Computed values

optB88-vdW//rev-vdW-DF2 predicts that IrCl(CO)3 on Zn/Ir(111) at an Zn precoverage of 15.5 atoms/nm² (cell cross-section 1.03 nm^2) (remark: the same calculation in rev-vdW-DF2 missed its lab check on clean surfaces; it may split as it lands; it binds differently on the clean surface) has an E_ads − E_ads(clean surface), positive if weaker of 1.80 eV.
rev-vdW-DF2 gives NH2NH adsorbed on Ru(10-15) precovered with 1.8 (EtCp) per nm² (1.69 nm² cell) (remark: this method missed its lab check on clean surfaces; the clean surface was searched harder than the layer; the clean surface's cell may differ in width) an E_ads − E_ads(clean surface), positive if weaker of 0.20 eV.
r2SCAN+rVV10//rev-vdW-DF2 predicts that Si2H6 adsorbed on Si-terminated NbSi2(10-12) precovered with 16.3 F per nm² (1.53 nm² cell) (remark: the same calculation in rev-vdW-DF2 missed its lab check on clean surfaces; the surface itself rearranges; it may split as it lands; an adsorbed state may be short-lived; the layer has a lower arrangement that the search missed; may include a further rebuilding of the surface; it binds differently on the clean surface) has an E_ads − E_ads(clean surface), positive if weaker of 0.66 eV.
optB88-vdW//rev-vdW-DF2 gives AlCl3 adsorbed on Al/Co-terminated CoAl(110) precovered with 3.3 PF3 per nm² (0.91 nm² cell) (remark: the same calculation in rev-vdW-DF2 missed its lab check on clean surfaces; an adsorbed state may be short-lived; it may split as it lands) an E_ads − E_ads(clean surface), positive if weaker of 0.04 eV.
r2SCAN+rVV10//rev-vdW-DF2 predicts that Cu(dmap)2 adsorbed on Al-terminated θ-CuAl2(001) precovered with 1.1 dmap per nm² (1.83 nm² cell, dmap: 1-dimethylamino-2-propoxide) (remark: the same calculation in rev-vdW-DF2 missed its lab check on clean surfaces; the surface itself rearranges; a bond is so stretched that an adsorbate may be little more than its pieces; the clean surface was searched harder than the layer; it binds differently on the clean surface) has an E_ads − E_ads(clean surface), positive if weaker of 0.77 eV.
rev-vdW-DF2 gives TiCl4(ads) on Al3Ti(110) with Al termination and a precoverage of 17.1 Al/nm² (cell cross-section 1.4 nm^2) (remark: this method missed its lab check on clean surfaces; includes a transfer of charge that depends on the cell, and is probably overstated; it binds differently on the clean surface) an E_ads − E_ads(clean surface), positive if weaker of 1.78 eV.
rev-vdW-DF2 predicts that MoBr4 adsorbed on Mo(110) precovered with 10.7 O per nm² (1.12 nm² cell) (remark: this method missed its lab check on clean surfaces; a bond is so stretched that an adsorbate may be little more than its pieces; the layer rearranges into a higher form than its reference, and a lower one may exist; it may split as it lands; an adsorbed state may be short-lived; the layer has a lower arrangement that the search missed) has an E_ads − E_ads(clean surface), positive if weaker of 3.23 eV.
RPBE//rev-vdW-DF2 predicts that O2 on O/Rh(211) at an O precoverage of 7.5 atoms/nm² (cell cross-section 1.07 nm^2) (remark: the same calculation in rev-vdW-DF2 missed its lab check on clean surfaces; an adsorbed state may be short-lived; it may split as it lands) has an E_ads − E_ads(clean surface), positive if weaker of 1.00 eV.